Simulation summary

PBEsol at r²SCAN's lattice predicts that the Cd(Ga)-Be(i) associate in gallium mononitride (GaN) (+1 charge state, slightly distorted from Cs to C1 symmetry) has a length of the shortest Be–N bond at the defect center of 1.617 Å.